bare Ru(0001), tris(dimethylamino)silane adsorbed on a full inhibitor layer of aniline (bound by aniline → C6H6N* + ½ H2; 1.9 per nm²), less one molecule per cell,, 1.57 nm² cell | optB88-vdW//r²SCAN+rVV10 (remark: not checked against measurements) | adsorption energy for molecular (undissociated) adsorption, negative if favorable: -1.29 eV
methylated a-SiO2 slab modeling SiOCH, bearing 2.8 Si-CH3 groups and 1.4 OH groups per nm², bis(diethylamino)silane adsorbed, 1.45 nm² supercell | rev-vdW-DF2//r²SCAN+rVV10 (remark: not checked against measurements; one patch of a glass that a learned potential made; the slab may have a lower form) | adsorption energy for molecular (undissociated) adsorption, negative if favorable: -0.96 eV
bare tungsten(110), MoCl5 adsorbed on a full inhibitor layer of butanethiol (bound by BuSH → C4H9* + S* + ½ H2; 2.7 per nm²), less one molecule per cell,, 1.48 nm² supercell | optB88-vdW//r²SCAN+rVV10 (remark: not checked against measurements) | adsorption energy for molecular (undissociated) adsorption, negative if favorable: -5.14 eV
bare Cu(111), tetrakis(dimethylamido)zirconium adsorbed on a full inhibitor layer of acetylacetone (enol) (bound by Hacac → C5H7O2* + ½ H2; 2.7 per nm²), less one molecule per cell,, 1.48 nm² cell | rev-vdW-DF2//r²SCAN+rVV10 (remark: not checked against measurements; the inhibitors move aside, over an unknown barrier) | adsorption energy for molecular (undissociated) adsorption, negative if favorable: -0.57 eV
clean (100) surface of TiN, (2,4-dimethylpentadienyl)(ethylcyclopentadienyl)ruthenium adsorbed on a full inhibitor layer of acetic acid (bound by AcOH → C2H3O2* + ½ H2; 5.6 per nm²), less one molecule per cell,, 1.78 nm² supercell | rev-vdW-DF2//r²SCAN+rVV10 (remark: not checked against measurements) | adsorption energy for molecular (undissociated) adsorption, negative if favorable: -1.01 eV
F/NH-terminated amorphous Si3N4 (4.3 F nm⁻², 4.3 NH nm⁻²), (dimethylamino)trimethylsilane adsorbed, 1.16 nm² supercell | ωB97M-V//r²SCAN+rVV10 (remark: not checked against measurements; one patch of a glass that a learned potential made; the slab has a lower form) | adsorption energy for molecular (undissociated) adsorption, negative if favorable: -0.82 eV
OH-terminated amorphous Al2O3 (7.2 OH nm⁻²), W(CO)6 adsorbed on a full inhibitor layer of aniline (bound by aniline + OH* → C6H6N* + H2O; 4.5 per nm²), 1.11 nm² supercell | rev-vdW-DF2//r²SCAN+rVV10 (remark: not checked against measurements; one patch of a glass that a learned potential made; the slab has a lower form) | adsorption energy for molecular (undissociated) adsorption, negative if favorable: -0.30 eV
bare Pt(111), tetrakis(ethylmethylamido)hafnium adsorbed, 1.07 nm² cell | RPBE//r²SCAN+rVV10 (remark: not checked against measurements; crowded by its periodic images; its electronic state is in doubt) | adsorption energy for molecular (undissociated) adsorption, negative if favorable: 0.37 eV
amorphous HfO2 with 6.7 OH per nm², isopropoxodimethylaluminium adsorbed, 1.19 nm² cell | rev-vdW-DF2//r²SCAN+rVV10 (remark: not checked against measurements; includes a rearrangement of the surface; one patch of a glass that a learned potential made) | adsorption energy for molecular (undissociated) adsorption, negative if favorable: -2.30 eV
hydroxylated (-111) surface of monoclinic ZrO2, with 4.5 bridging OH groups per nm², H2 adsorbed on a full inhibitor layer of aniline (bound by aniline + OH* → C6H6N* + H2O; 2.3 per nm²), 1.33 nm² supercell | HSE06-D3(BJ)//r²SCAN+rVV10 (remark: r2SCAN+rVV10 missed its lab check on layers' densities and losses) | adsorption energy for molecular (undissociated) adsorption, negative if favorable: -0.11 eV
bare Mo(110), tricarbonyl(trimethylenemethane)ruthenium adsorbed on a full inhibitor layer of acetic acid (bound by AcOH → C2H3O* + O* + ½ H2; 3.9 per nm²), less one molecule per cell,, 1.54 nm² cell | r²SCAN+rVV10 (remark: not checked against measurements; it binds more strongly between the inhibitors) | adsorption energy for molecular (undissociated) adsorption, negative if favorable: -0.64 eV